DFT results

When a Zn atom (in C2H5Zn; bonded to C, and to 3 O of the surface) of the adsorbed product of the step O-H* + ZnEt2 → O-ZnEt* + C2H6 on HfO<sub>2</sub>(001) (monoclinic, hydroxylated, bridging OH at 7.6 nm⁻²) (surface coverage 0.95 nm⁻²) is calculated with r2SCAN ΔSCF on r2SCAN+rVV10 geometries (remark: not checked against measurements; the product may have lower forms), the Zn 2p3/2 CLS relative to Zn with 2 C neighbors in gaseous Zn(C2H5)2 is -2.06 eV, the initial-state part of the Zn 2p3/2 shift (relative to Zn bonded to 2 C in gaseous ZnEt2) is -1.07 eV and the final-state (screening) part of the Zn 2p3/2 shift (relative to Zn bonded to 2 C in gaseous ZnEt2) is -0.99 eV. When the reaction O-GaMe2* + MeNH2 → O-GaMe(NHMe)* + CH4 (co-reactant's ligand exchange; following O-H* + GaMe3 → O-GaMe2* + CH4; the grafted Ga is bonded to one O and one OH of the surface) on (101) surface of α-cristobalite SiO<sub>2</sub> with 4.9 Q³ silanols per nm² (periodic cell with a 1.63 nm² cross section) is calculated with HSE06-D3(BJ)//r2SCAN+rVV10 with a ωB97M-V cluster correction (remark: not checked against measurements; includes a rearrangement of the surface), the ΔE<sub>ads</sub> of the pre-reaction complex (negative when bound) is -1.18 eV.